compound & space group & case & method & calculated electronic band gap [eV] \\
\hline
Se$_3$SiY$_4$ (100) & I4/mmm & slab thickness = 8.6 Å & HSE06 hybrid DFT & 0.00 \\